DFT results

crystal  symmetry  functional  remark  result
Sn₂Zn₂Se₃Te  Pmmm, orthorhombic  DFT-PBE  -  formation energy per atom -0.28 eV/atom
Hg₂AsBr  R3m, rhombohedral  DFT-PBE  -  DOS within ~0.2 eV of E_F 0.145 states/eV per atom
HgCdSTe  P3m1, trigonal  MACE-MPA-0 (machine-learned potential)  without LO-TO splitting  highest phonon wavenumber at q = 0 (without LO–TO splitting) 204 cm^-1
Ru₃Ni  Immm, orthorhombic  DFT-PBEsol  -  mean atomic volume 12.8 Å³/atom